DFT results

* AgNaMnTe2 [F222]: DFT (PBEsol) net spin moment 0.00 μB/atom
* AgAlS2 [R3m]: DFT (PBEsol) lowest photon energy hν with α ≥ 10 μm⁻¹ 2.795 eV, reflectance at 589 nm 27.78 %, optical constant n at 589 nm 3.226, imaginary part of the refractive index at 589 nm 0.092, optical constant n at 193 nm 2.469, imaginary part of the refractive index at 193 nm 2.008 [experimental value: AgAlS2 (chalcopyrite, I-42d): refractive index = 2.3]
* Ta₂W₃Sn [Cmmm]: DFT-LDA (remark: doubtful: it includes the strain energy of another functional's geometry) heat of formation 0.14 eV per atom
* As₂SSe₂ [C2/m], under 0.5 GPa: r²SCAN+D3(BJ) calculated direct band gap 0.916 eV
* W₅Mo₄ [I4/mmm], +3% [110] uniaxial strain: PET-OMAD-S (machine-learned potential) total energy per atom referenced to zero strain 11.77 meV atom⁻¹, uniaxial tensile stress (negative in compression) 8.131 GPa
* Rh₂ZnAuBi₈ [I4/mmm]: DFT (PBEsol) second-order elastic constant C33 118.4 GPa, second-order elastic constant C44 14.62 GPa, Voigt-Reuss-Hill Poisson ratio ν_VRH 0.373, speed of sound (longitudinal, polycrystalline) 3.102 km s⁻¹, shear sound speed (polycrystalline) 1.394 km s⁻¹, Debye temperature derived from elastic moduli 158.0 K
* KCuSe [P63/mmc]: r2SCAN meta-GGA median of the energy distribution of optical transitions 4.364 eV
* TiNbNi2Cd2 [P-3m1]: DFT (PBEsol) calculated electronic band gap 0.00 eV
* AlGaPbBr6 [R3], +0.5% uniaxial strain along [11-20]: r²SCAN+D3(BJ) harmonic average of the effective mass of holes over crystal directions 1.180 m_0, total energy per atom referenced to zero strain 0.017 meV atom⁻¹, uniaxial tensile stress (negative in compression) 0.066 GPa
* SrAgSb [P-6m2]: WC density of states within about 0.2 eV of the Fermi energy 0.162 states/eV per atom
* TaSiC₂ [P4̄m2], in the unit cell of TiSiC₂: r2SCAN meta-GGA lowest zone-centre optic mode frequency (negative when imaginary) 193.1 cm⁻¹
* ZrVW [Imma]: rev-vdW-DF2 density of states within about 0.2 eV of the Fermi energy 1.197 states/eV per atom
* Cd₃Hg₃S₂Te₄ [Pm]: Stillinger-Weber (force field) lowest zone-centre optic mode frequency (negative when imaginary) 37.82 cm⁻¹
* Cs₂KYBr₆ [Fm3̄m]: B3PW91 calculated electronic band gap 5.91 eV
* Co₂NiAl [Fm3̄m], +1.6% [111] uniaxial strain: PET-OMat-S (machine-learned potential) total energy per atom referenced to zero strain 3.077 meV atom⁻¹, uniaxial tensile stress (negative in compression) 5.358 GPa
* BaGa₂B₂O₇ [R32]: SCAN calculated direct band gap 4.583 eV